DFT results

compound & system & functional & remark & result \\
\hline
CF$_2$(a) → CF(a) + F(a) on the Mo(110) facet & - & harmonic transition-state theory on optB88-vdW//rev-vdW-DF2 & the same calculation in rev-vdW-DF2 missed its lab check on barriers; no saddle, as the path falls straight to the products & log10 k$_{fwd}$ (s⁻¹) at 200 °C 12.1; log10 k$_{fwd}$ (s⁻¹) at 300 °C 12.2; log10 k$_{fwd}$ (s⁻¹) at 400 °C 12.2; log10 of the reverse rate coefficient in s⁻¹ per surface site at 300 °C, for unit coverages of the reacting species -8.7 \\
reaction Al(hfac)(CH3)2* → Al(hfac)(CH3)* + CH3* on Rh(100) & hfac: hexafluoroacetylacetonate & harmonic transition-state theory on r2SCAN+rVV10//rev-vdW-DF2 & the same calculation in rev-vdW-DF2 missed its lab check on barriers & log10 k$_{fwd}$ (s⁻¹) at 200 °C 12.5; log10 k$_{fwd}$ (s⁻¹) at 300 °C 12.6; log10 k$_{fwd}$ (s⁻¹) at 400 °C 12.7; log10 of the reverse rate coefficient in s⁻¹ per surface site at 300 °C, for unit coverages of the reacting species 5.9; log10 γ at 300 °C, γ = reaction probability per gas-surface collision 0.0 \\
decomposition of adsorbed Hf(HI)(NH)I$_3$ to adsorbed Hf(NH)I$_3$ and adsorbed HI on Hf/N-terminated HfN(100) & - & harmonic transition-state theory on r2SCAN+rVV10//rev-vdW-DF2 & the same calculation in rev-vdW-DF2 missed its lab check on barriers; freeing the products takes more than this barrier; a reactant or product has no intact minimum & log10 k$_{fwd}$ (s⁻¹) at 200 °C 10.0; log10 k$_{fwd}$ (s⁻¹) at 300 °C 10.5; log10 k$_{fwd}$ (s⁻¹) at 400 °C 10.8 \\
elementary step ScI$_3$* → ScI$_2$* + I* on Al$_3$Sc(111) (Al/Sc termination, CH$_3$ precoverage 8.6 nm⁻²) & surface cell area 1.16 nm² & harmonic transition-state theory on r2SCAN+rVV10//rev-vdW-DF2 & the same calculation in rev-vdW-DF2 missed its lab check on clean surfaces' barriers; may be too fast, as any rise to the separated fragments isn't counted & log10 k$_{fwd}$ (s⁻¹) at 200 °C -5.1; log10 k$_{fwd}$ (s⁻¹) at 300 °C -2.1; log10 k$_{fwd}$ (s⁻¹) at 400 °C 0.1; log10 of the reactive sticking coefficient at 300 °C, neglecting site blocking by the layer -6.7 \\
NH$_3$* → NH$_2$* + H* on Ir(211) at a MeCp precoverage of 1.6 nm⁻² & surface cell area 1.82 nm² & harmonic transition-state theory on RPBE//rev-vdW-DF2 & - & log10 k$_{fwd}$ (s⁻¹) at 200 °C 5.1; log10 k$_{fwd}$ (s⁻¹) at 300 °C 6.5; log10 k$_{fwd}$ (s⁻¹) at 400 °C 7.5; log10 of the reverse rate coefficient in s⁻¹ per surface site at 300 °C, for unit coverages of the reacting species 0.4 \\
bond cleavage in adsorbed SiBrI$_2$ yielding SiI$_2$* + Br* on the Mo/Si termination of tetragonal MoSi$_2$(110) & - & harmonic transition-state theory on r2SCAN+rVV10//rev-vdW-DF2 & the same calculation in rev-vdW-DF2 missed its lab check on barriers & log10 k$_{fwd}$ (s⁻¹) at 200 °C 8.7; log10 k$_{fwd}$ (s⁻¹) at 300 °C 9.4; log10 k$_{fwd}$ (s⁻¹) at 400 °C 9.8; log10 of the reverse rate coefficient in s⁻¹ per surface site at 300 °C, for unit coverages of the reacting species 8.7 \\
the reaction Al(CH3)2Cl* → Al(CH3)Cl* + CH3* on Al/Ru-terminated RuAl(110) & - & harmonic transition-state theory on RPBE//rev-vdW-DF2 & it probably has a faster way to split & log10 k$_{fwd}$ (s⁻¹) at 200 °C 11.5; log10 k$_{fwd}$ (s⁻¹) at 300 °C 11.7; log10 k$_{fwd}$ (s⁻¹) at 400 °C 11.8; log10 of the reverse rate coefficient in s⁻¹ per surface site at 300 °C, for unit coverages of the reacting species 9.8; log10 γ at 300 °C, γ = reaction probability per gas-surface collision -0.1 \\
the reaction Ni(CH2CHCH)* → Ni* + CH2CHCH* on Al/Ni-terminated NiAl(110) precovered with 6.4 Al(CH3) per nm² & 0.94 nm² cell & harmonic transition-state theory on RPBE//rev-vdW-DF2 & the layer rearranges into a higher form than its reference, and a lower one may exist; an adsorbed state may be short-lived & log10 k$_{fwd}$ (s⁻¹) at 200 °C 7.8; log10 k$_{fwd}$ (s⁻¹) at 300 °C 8.7; log10 k$_{fwd}$ (s⁻¹) at 400 °C 9.4; log10 of the reverse rate coefficient in s⁻¹ per surface site at 300 °C, for unit coverages of the reacting species 9.8 \\